Within r²SCAN+rVV10//rev-vdW-DF2, the reaction Al(N(CH3)2)(Cp)* → Al(Cp)* + N(CH3)2* on Al/Cu-terminated η2-CuAl(001) (axes b < c < a) (remark: this method puts whole depositions too far uphill) is found to have a reaction energy with each species adsorbed separately of 0.83 eV.